CuHgZnAlTe4 (Pc), (230) slab by r²SCAN+rVV10 -> surface energy per unit area 0.42 J/m²
V9Mn8Fe2 (I4/mmm), (101) slab by r²SCAN -> surface energy per unit area 2.37 J/m²
In2Ti5O11 (P-1), (100) surface by r²SCAN+U+rVV10 -> surface energy per unit area 0.07 J/m²
Pd4Sb (R-3m), (0001) surface by r²SCAN -> surface energy per unit area 1.03 J/m²
K2Ni2Si2O7 (P-31m), (20-21) slab by r²SCAN+U -> surface energy per unit area 0.75 J/m²
BeGeSb2 (I-42d), (112) slab by r²SCAN+rVV10 (remark: may be polar) -> surface energy per unit area 0.88 J/m²
Ti6O7N3 (Cm), (010) slab by r²SCAN -> surface energy per unit area 1.08 J/m²
Sr4GeTe2 (I-42d), (103) slab by r²SCAN (remark: may be polar) -> surface energy per unit area 0.55 J/m²
TlBO2 (R-3c), (10-11) surface by r²SCAN+rVV10 -> surface energy per unit area 0.22 J/m²
Sr3SnTe4 (R-3m), (01-15) slab by r²SCAN -> surface energy per unit area 0.33 J/m²
AgCu9Be5Si5Te20 (I-4), (121) slab by r²SCAN+rVV10 -> surface energy per unit area 0.56 J/m²
CsTbS2 (P63/mmc), (0001) slab, same facet, different termination by r²SCAN+rVV10 (remark: may be polar) -> surface energy per unit area 1.40 J/m²